DFT results

compound & system & functional & remark & net Bader charge of the reacting Si atom at the TS [e] & net Bader charge of the reacting O atom at the TS [e] & net Bader charge of the reacting Mo atom at the TS [e] & net Bader charge of the reacting Cl atom at the TS [e] \\
\hline
amorphous SiO2 with 4.1 OH per nm² & reaction [C2F3O2]* + MoCl5 → Cl* + [C2F3O2]MoCl4 at a full inhibitor layer of CF3COOH (bound by CF3COOH + OH* → C2O2F3* + H2O; 3.4 per nm²), less one molecule per cell,, 1.45 nm² cell & r2SCAN+rVV10 & one patch of a glass that a learned potential made; the slab has a lower form & 3.25 & -1.23 & 2.16 & -0.64 \\